DFT results

Ca1 Se3 Si1 (P21/c, no. 14) / hybrid DFT (HSE06) / calculated least direct gap: 3.39 eV
Cs2 Li2 O4 Ti1 (Ibam, no. 72) / DFT (r2SCAN) / energy of formation: -2.4 eV/atom
Ag2 Cd1 In2 S5 (P21, no. 4) / DFT (r2SCAN) / net moment: 0.0 μB/atom
sodium orthonitrate (Na3NO4) (R3c, no. 161), ion: Na, by: vacancy, directions: 1 / r2SCAN (on a learned potential's structures, which DFT didn't relax again where its forces were small, with any size correction from that potential's own relaxations) / migration barrier for Na by vacancies: 0.00 eV
Cu1 Mo2 N3 (P-6m2, no. 187), (10-12) surface / r2SCAN+rVV10 / surface energy: 2.6 J/m2
Si1 W1 (P4/nmm, no. 129), (001) surface / DFT (PBE) / work function: 4.2 eV
WSe2 grown in a hydrogen ambient (10^−3.5 bar, 1000 °C, anion share 0.3) with Nb at a doping level of 10^17.1 cm⁻³ and given a post-growth anneal at 425 °C / r2SCAN (remark: an upper limit) / log10 of the compensating charge per cm³: 12
Pt1 Re1 (Pmma, no. 51), (001) surface / DFT (PBE) / work function: 5.2 eV
Al1 B1 C38 N2 Si38 (Pm, no. 6), scandium on the silicon site / DFT (r2SCAN) / room-temperature width of the acceptor's emission band: 0.49 eV / defect's Huang-Rhys factor: 5.3
10^19.3 cm⁻³ Na-doped SnS from growth at 650 °C and anion share 1 / r2SCAN / log10 of the holes per cm³: 20.34 / acceptor level: 0.00141 eV / log10 of the compensating charge per cm³: 14.79 / supersaturation: -0.383 eV
Th4Rh6Pd7 (Im-3m) / DFT (r2SCAN) / volume: 18 Å³/atom
Na2SnTeO6 (P6322) / r2SCAN+rVV10 / cohesive energy: 4.26 eV/atom
CsMoO2F3 (Imma) / DFT (r2SCAN) / calculated band gap: 3.9 eV
In1 O8 Rh1 V2 (Pmma, no. 51) / hybrid DFT (HSE06) / calculated band gap: 2.5 eV
ReOsSi3 (P-4c2), (103) surface / DFT (r2SCAN) / surface energy: 1.9 J/m2
HfO2: the (−111) surface of monoclinic HfO2 with 3 F, 1 O and 2 H added, structure 58b3e0 / DFT (r2SCAN) / energy from the start: -1.15 eV
Ca2 Ni1 Pt1 (Pm-3m, no. 221) / DFT (r2SCAN) / net moment: 0.1 μB/atom
YCu2P2 (P-3m1) / DFT (r2SCAN) / energy of formation: -0.8 eV/atom
Sr3La4Cu7O21 (R3) / DFT (r2SCAN) / energy of formation: -2.0 eV/atom
cubic strontium manganite, neutral vacancy on the oxygen sublattice / DFT (r2SCAN) / change of the net moment by a vacancy: 0.00 μB
SiC: 4H-SiC with 1 C, 1 O and 1 P added, in charge state −1, structure 5d3a17 / PBEsol / energy from the start: -0.15 eV
Ba3 Cu2 H8 (R-3m, no. 166) / an optimally tuned hybrid (PBE-based, with a spin-orbit correction) / calculated excess of the least direct gap over the band gap, by the optimally tuned hybrid: 0.41 eV
Ge1 Ni6 Si1 Sn2 (Pmm2, no. 25) / DFT (PBEsol) / energy of formation: -0.4 eV/atom
C2 Nb1 Ta1 (R-3m, no. 166) / DFT (r2SCAN) / energy of formation: -0.7 eV/atom